Simulation summary

crystal  case  theory  remark  result
a-InGaZnO (In:Ga:Zn = 1:3:2)  H on metal at an O vacancy holding one H (charge -1; with two electrons trapped on metals)  r²SCAN  such values missed their lab check, which had only other elements; a learned potential made the glass; some sites may ionize in a larger cell; some sites aren't minima in HSE06; some sites include a lasting rearrangement of the glass; most sites are probably less stable than at charge +1  mean magnitude of the ²H quadrupolar coupling constant C_Q over 26 sites 0.066 MHz; smallest ²H NMR quadrupolar coupling magnitude C_Q in a set of 26 sites 0.036 MHz; ²H quadrupole coupling e²qQ/h (C_Q), largest magnitude among 26 sites 0.088 MHz; 1σ scatter of absolute ²H C_Q values over 26 sites 0.015 MHz; size of the quadrupole coupling C_Q of ²H, mean over the 6 sites where it's bonded to 1 Ga 0.077 MHz; magnitude of the ²H quadrupole coupling constant C_Q (e²qQ/h), mean of 9 sites bonded to 1 Ga and 1 Zn 0.069 MHz
gallium zinc oxide (amorphous, 1 Ga per 5 Zn)  H on metal at an O vacancy holding two H (charge +2)  LAK on r²SCAN geometries  such values missed their lab check, which had only other elements; a learned potential made the glass; some sites include a lasting rearrangement of the glass  mean magnitude of the ²H quadrupolar coupling constant C_Q over 7 sites 0.058 MHz; smallest ²H NMR quadrupolar coupling magnitude C_Q in a set of 7 sites 0.040 MHz; ²H quadrupole coupling e²qQ/h (C_Q), largest magnitude among 7 sites 0.075 MHz; 1σ scatter of absolute ²H C_Q values over 7 sites 0.014 MHz; magnitude of the ²H quadrupole coupling constant C_Q (e²qQ/h), mean of 4 sites bonded to 1 Ga and 1 Zn 0.069 MHz; size of the quadrupole coupling C_Q of ²H, mean over the 3 sites where it's bonded to 2 Zn 0.044 MHz